Simulation summary

According to DFT (r2SCAN), an In atom (bonded to 4 O; to 5 O without the defect; 3.42 Å from the defect) at an O vacancy holding one H (charge +1; as H on metal; the missing O was bonded to 2 In and 1 Ga; nearest metals Ga at 1.7 Å, In at 2.1 Å, Zn at 3.3 Å, In at 3.4 Å and In at 3.6 Å) in amorphous InGaZnO₄ with a low mass density of 4.75 g cm⁻³ (remark: not checked against measurements; a learned potential made the glass; includes a lasting rearrangement of the glass; without the cell's charged background, about 0.2 eV higher per unit of positive charge; with the core hole its sign may differ) has an initial-state chemical shift of the In 1s binding energy from its mean in the defect-free film of 0.45 eV and a defect-induced initial-state shift in the In 1s binding energy of the same atom of 0.19 eV.